[GGA-PBE] CuInGeS4 (No. 82), +2.4% biaxial strain in the (001) plane, other dimensions held (remark: doubtful): orientationally averaged effective hole mass (harmonic average) = 1.364 m_0
[GGA-PBE] HfTiO4 (No. 47), +0.75% uniaxial strain along [010]: average volume per atom = 11.8 Å³ per atom